We ran DFT-PBE on rhombohedral Co$_3$RuSi$_8$ (R$\bar{3}$m, No. 166) (under uniaxial strain of +2.4% in the [1$\bar{1}$00] direction) and found that its volume per atom is 13.5 A^3/atom.
When monoclinic GePS$_3$ (Pc, No. 7) (fixed SnPS$_3$ cell) is calculated with vdW-DF2, the calculated E$_g$ is 2.30 eV.